Simulation summary

| crystal | symmetry | system | theory | remark | result |
|---|---|---|---|---|---|
| Au₃Zr | Pmmn | crystal structure from r2SCAN, cell edges a, c, b in order of increasing length | DFT-PBEsol | - | Sharvin conductance per unit area through the (111) plane 0.514 ×10¹⁵ S/m² |
| gas-phase dissociative ionization e⁻ + Hdmamp → (CH3)2NCHC(CH3)2OH + H⁺ + 2 e⁻ | - | parent molecule: 1-dimethylamino-2-methyl-2-propanol | PBE0-D3(BJ)//ωB97X-D3(BJ) | - | thermochemical reaction threshold ΔE(0 K) 17.37 eV |
| t-HfO₂:Er (P42/nmc) with 12.5% Er on the cation sublattice and 3.12% charge-compensating V_O on the O sublattice | - | zero stress, one Hf₂₈Er₄O₆₂ special quasirandom structure (SQS) | hybrid DFT (HSE06) | not checked against measurements; the tetragonal cell is distorted, and is tetragonal only on average; 4f levels left out | calculated Eg (counting any defect levels) 6.02 eV |
| SiH₃Cl on clean Si(100)-p(2×2) with buckled dimers | - | coverage 0.85 per nm², reacted: split into SiH3 (on Si) and Cl (on Si), 1 Si-Cl bond opened | ωB97M-V//r2SCAN+rVV10 | the same calculation in r2SCAN+rVV10 missed its lab check; other products may be lower | energy of reactive adsorption from the gas phase, negative for exothermic adsorption -2.40 eV |
| CCC(a) → C2(a) + C(a), CoSi(100), Co/Si termination | - | - | harmonic transition-state theory on r2SCAN+rVV10//rev-vdW-DF2 | the same calculation in rev-vdW-DF2 missed its lab check on barriers; the slab's lower magnetic state isn't used | 200 °C forward rate constant, log10(k/s⁻¹) 0.0; 300 °C forward rate constant, log10(k/s⁻¹) 2.3; 400 °C forward rate constant, log10(k/s⁻¹) 3.9 |
| a-InGaZnO (In:Ga:Zn = 3:1:2) | - | Zn atom (bonded to 4 O; to 5 O without the defect; 3.05 Å from the defect) at an O vacancy holding one H (charge +1; as H on metal; the missing O was bonded to 2 In and 2 Zn; nearest metals Zn at 1.9 Å, In at 2.1 Å, In at 2.9 Å, Zn at 3.1 Å and Ga at 3.1 Å) | LAK on r2SCAN geometries | such values missed their lab check; a learned potential made the glass | zinc-67 quadrupolar coupling C_Q 33.2 MHz |
| β-Si₃N₄ | - | carbon replacing silicon paired with carbon replacing silicon, charge +1, spin 1/2, about Cs symmetry, nucleus: Si with 4 N at 1.73 to 1.79 Å, 1.79 Å from the atom with the most spin | DD-PBE0 on HSE06 geometries | - | Voronoi spin population of the atom 0.005 electrons |
| CH₃-functionalized α-cristobalite SiO₂(101) with 4.9 Si–CH₃ sites/nm² | - | surface O atom (bonded to 2 Si; 2.4 Å below the surface's top heavy atom; one of 8 alike) | HSE06 ΔSCF on r2SCAN+rVV10 geometries | its lab check passed, but had no case like this | O 1s core-electron binding energy (CEBE) relative to vacuum after calibration to a single measured line 536.85 eV; O 1s CLS relative to the substrate component 0.10 eV |
| antipolar orthorhombic Pbca HfO₂ | - | polar-phase (111) in-plane lattice, ε∥ = -1%, this phase in its lowest-energy epitaxial orientation | r2SCAN+rVV10 | not checked against measurements | ΔE relative to the polar Pca2_1 film -23.0 meV per formula unit |
| reaction MoH2Cp2* → MoH2(cyclo[CCHCHCHCH])(Cp)* + H* on Si-terminated Mo5Si3(110) | - | - | RPBE//rev-vdW-DF2 | the saddle has no imaginary mode on a rigid slab; the reactant is unbound in this method, so this means little | activation energy (Ea) relative to the adsorbed reactant state 0.91 eV |
| reaction of Ti(N(CH₃)₂)2Cl₂* with Al(C₂H₅)₂* to form Ti(N(CH₃)₂)2Cl* and Al(C₂H₅)₂Cl* on Al-terminated Al₃Ti(110) | - | - | rev-vdW-DF2 | - | stretched Ti-Cl bond length in the TS geometry (bond breaking) 3.63 Å; Cl-Al separation at the saddle point for the nascent bond 2.45 Å; transition-state imaginary-mode wavenumber with immobile slab atoms, sign dropped 56 1/cm; transition-state net Bader charge of the adsorbate -1.71 e; ΔZPE‡ (forward) -0.02 eV |
| a-InGaZnO (In:Ga:Zn = 5:1:6) | - | O atom (bonded to 2 In and 1 Zn at 1.91 to 2.09 Å), no defects, quench #2 | LAK on r2SCAN geometries | such values missed their lab check; a learned potential made the glass | C_Q (e²qQ/h) of ¹⁷O 3.31 MHz |
| monoclinic (P21/c) HfO2 with Nd on 18.8% of the cation sites and compensating vacancies on 4.69% of the O sites | - | stress-free, one quasi-random Hf26Nd6O61 cell | hybrid DFT (HSE06) | not checked against measurements | min(apc, bpc, cpc) 5.222 Å; intermediate edge length of the pseudocubic cell 5.250 Å; longest edge of the pseudocubic cell 5.353 Å |
| sodium–indium neutral-atom pair in isolation | - | head-on approach along the lowest potential curve found, at the stated c.m. energy | scalar-relativistic MP2 | not checked against measurements | distance of closest approach at 1000 eV 0.508 Å; distance of closest approach at 3000 eV 0.3382 Å |
| gas-phase dissociation MgMe(NH2)⁺ → Mg(NH2) + CH3⁺ | - | - | ωB97M-V//ωB97X-D3(BJ) | not checked against measurements | dissociation energy at 0 K 4.20 eV |
| fluorinated α-Al₂O₃(0001) with 10.2 F/nm² | - | reaction Al* + pyridine(g) → Al(py)* (py = pyridine) at a top Al atom (originally bonded to 3 F and 3 O), rebuilt surface structure, A_cell = 1.37 nm² | HSE06-D3(BJ)//r2SCAN+rVV10 | not checked against measurements; a state may be metastable; the starting site has a lower form; the surface has many rebuilt forms, and lower ones may exist | reaction energy of ligand uptake -2.45 eV |
| ZnGaInO₄ | P2/m | indium vacancy defect, Ga and Zn ordered in rows, charge -1, spin 1, on the In site with 6 O at a mean 2.19 Å, about C2h symmetry, nucleus: In with 6 O at 2.09 to 2.26 Å, 2.23 Å from the atom with the most spin, mean of 4 alike | hybrid DFT (HSE06) | this charge is never the stable one | indium-115 quadrupole coupling constant eQV_zz/h 158 MHz; quadrupole asymmetry parameter 0.53; Voronoi spin population of the atom -0.005 electrons; integrated s spin density inside the atomic PAW sphere -0.003 electrons; PAW-sphere p spin population of the atom -0.005 electrons |
| reaction Ir(acac)3* → Ir(CH3C(O)CC(CH3)O)(acac)2* + H* on Ir(111) precovered with 15.5 Si per nm² | - | 1.61 nm² cell, acac: acetylacetonate | rev-vdW-DF2 | this method missed its lab check on clean surfaces' barriers | activation energy (Ea) relative to the adsorbed reactant state 0.62 eV; ETS − E(gas-phase reactant) -0.08 eV |
| wurtzite GaN with Y on 8.33% of the cation sites | - | (0001) film at -2% biaxial strain, one quasi-random Ga44Y4N48 cell, uniform polarization reversal through the layered hexagonal structure | DFT-PBEsol | the same calculation in r2SCAN+rVV10 missed its lab check; real films switch at far lower fields | intrinsic Ec from the steepest slope of the path (forward) 47.3 MV/cm; backward intrinsic coercive field (maximum-slope estimate from the switching path) 47.1 MV/cm |
| anatase (TiO₂) | - | iron replacing titanium, charge +2, spin 2, about Cs symmetry, nucleus: Ti with 6 O at 1.89 to 2.03 Å, 3.02 Å from the atom with the most spin | PBEsol on HSE06 geometries | a lower, rearranged state exists | Voronoi spin population of the atom 0.010 electrons |
| SiH₃–NHSiH₃ + H₃PO₄ reaction in water (Si–N cleavage, cluster model of H-rich nitride or polysilazane) | - | 3 additional explicit waters, etchant concentration 1 mol/L, associative mechanism, alternative to the lowest-energy path located | LC-ωPBE-D3(BJ)/SMD//B3LYP-D4 | this method missed its lab check; rough, as a constrained structure stands in for a saddle; ωB97M-V's Si-N barriers are far below those from measured etch rates | Gibbs free energy barrier at 25 °C (largest rise from the reactants or any preceding minimum) 62.0 kJ mol⁻¹ |
| gaseous N2 | - | - | ωB97X-D3(BJ) | - | electric dipole magnitude 0.00 D |
| superlattice built from repeated rutile TiO₂/SiO₂ (100) bilayers | - | layers alternately 1 and 3 cation planes thick, unstressed cell, SG P2/m | r2SCAN+rVV10 | not checked against measurements | average distance from Ti to its bonded neighbors 1.919 Å; minimum Ti bond distance d_min 1.894 Å; effective coordination number (ECN) of titanium 5.9; greatest distance of any Ti atom from its ideal site 0.00 Å; average distance from Si to its bonded neighbors 1.789 Å; minimum Si bond distance d_min 1.769 Å |
| loss of Cl⁻ from GeCl₂(PH₃) on gas-phase electron attachment to leave neutral GeCl(PH₃) | - | - | B2GP-PLYP-D3(BJ)//ωB97X-D3(BJ) | not checked against measurements | thermochemical reaction threshold ΔE(0 K) 0.38 eV |